Computed values

* NaCl-type ScSb, +2% uniaxial strain along [001]: revPBE softest optical mode frequency at q = 0 (negative if unstable) 176.5 cm⁻¹
* ordered MoS$_{0.25}$Se$_{1.5}$Te$_{0.25}$ (Pm): SevenNet-l3i5+D3(BJ) (machine-learned potential) softest optical mode frequency at q = 0 (negative if unstable) 15.16 cm⁻¹
* GaBN2 (P-6m2): rev-vdW-DF2 softest optical mode frequency at q = 0 (negative if unstable) -189.6 cm⁻¹
* W2MoCrN4 (Cm): PET-OMat-S (machine-learned potential) softest optical mode frequency at q = 0 (negative if unstable) 93.66 cm⁻¹